Compound	Symmetry	Case	Method	Remark	Result
Sr₅MgZn₂	Fmmm	neutral V_Mg, 32-site supercell	r2SCAN+SOC	-	density of states within about 0.4 eV of the Fermi energy 1.058 states/eV per atom
PtNiF₂	R-3m	-	DFT (r2SCAN)	doubtful	density of states within about 0.4 eV of the Fermi energy 0.450 states/eV per atom; spin polarization near the Fermi level -40.94 %
CuO	P4₂/mmc	Ag_Cu, on 1 of 16 sublattice sites	DFT-PBEsol	-	density of states within about 0.4 eV of the Fermi energy 0.554 states/eV per atom
Ba₃Ti₂InO₉	P-3m1	neutral V_Ba (site 1 of 2), 30-site supercell	hybrid DFT (HSE06)	-	density of states within about 0.4 eV of the Fermi energy 0.104 states/eV per atom; spin polarization near the Fermi level 84.58 %; net μ_spin per cell 2 μ_B; max. atomic spin moment ms 0.859 μ_B
Nb3Se2	I4/mmm	-	rev-vdW-DF2	-	density of states within about 0.4 eV of the Fermi energy 0.537 states/eV per atom
La₂IrAgZn	P-1	-	r2SCAN+SOC	-	density of states within about 0.4 eV of the Fermi energy 0.651 states/eV per atom
VSn₃S₄Te₄	P3m1	P_S (site 4 of 4), on 1 of 12 sublattice sites	BEEF-vdW	doubtful: the cells may differ in a second way, such as a distortion that only some of them made, so their differences needn't come from the stated change	density of states within about 0.4 eV of the Fermi energy 0.537 states/eV per atom; spin polarization near the Fermi level 24.29 %; net μ_spin per cell 3.626 μ_B; max. atomic spin moment ms 1.451 μ_B
YAgAl	P31m	neutral V_Y, 54-site supercell	MVS	-	density of states within about 0.4 eV of the Fermi energy 0.508 states/eV per atom
ScCuZnAl	F-43m	-	hybrid DFT (HSE06)	-	density of states within about 0.4 eV of the Fermi energy 0.250 states/eV per atom
Sr₂Ir₂InSi	P4mm	neutral V_Sr (9-fold site), 24-site supercell	rMGGAC	-	density of states within about 0.4 eV of the Fermi energy 0.363 states/eV per atom
Ca2LaSe3	P-3m1	neutral B interstitial, 24-atom cell	DFT-PBEsol	-	density of states within about 0.4 eV of the Fermi energy 0.225 states/eV per atom
SrMg₆La₅	Immm	-	r2SCAN+SOC	-	density of states within about 0.4 eV of the Fermi energy 1.001 states/eV per atom
Ti6Co5Cu	Immm	Ga substituting for Co (site 2 of 3), 1 in 10	DFT (r2SCAN)	-	density of states within about 0.4 eV of the Fermi energy 0.746 states/eV per atom; spin polarization near the Fermi level 43.64 %; net μ_spin per cell 7.273 μ_B; max. atomic spin moment ms 1.525 μ_B
Sc₂HfIn₃	P4/mmm	neutral Hf_In (next to 4 Hf, 4 In and 4 Sc), 24-site supercell	r2SCAN-L	-	density of states within about 0.4 eV of the Fermi energy 0.869 states/eV per atom
Ni₃C	R-3c	-	AM05	-	density of states within about 0.4 eV of the Fermi energy 0.628 states/eV per atom
YAuGa₆	P4/mmm	Pt_Au, on 1 of 4 sublattice sites	r2SCAN+SOC	-	density of states within about 0.4 eV of the Fermi energy 0.258 states/eV per atom